compound  space group  case  method  result
Sr₃₂V₇WN₃₂  No. 1  -  r2SCAN meta-GGA  bulk modulus B 69 GPa
MnGa₃(NO₂)₄(NO₃)₁₆  No. 1  -  r2SCAN+rVV10  formation enthalpy -0.46 eV atom⁻¹
AgCu₃In₄Te₈  No. 1  -  HSE06 hybrid DFT  calculated band gap including spin-orbit coupling 0.75 eV
Bi₁₂Ta₃WO₂₈  No. 1  -  r2SCAN meta-GGA  cell volume per atom 15.0 A^3/atom
AlB2-type ZrB2  P6/mmm  (10-11) surface  r2SCAN meta-GGA  r2SCAN energy change on adsorption of H₂ without dissociation -0.32 eV
MgHg₃S₄  No. 121  -  HSE06 hybrid DFT  calculated bandgap energy 1.35 eV
La₂MgBi₂  No. 139  -  r2SCAN meta-GGA  bulk modulus B 49 GPa
Cu₂GaAlS₄  No. 82  interstitial Li (Liᵢ)  r2SCAN, against HSE06's band edges  donor level below the CBM 0.37 eV; acceptor level above the VBM 2.24 eV; energy separation between the deepest defect level and the nearest band edge 0.37 eV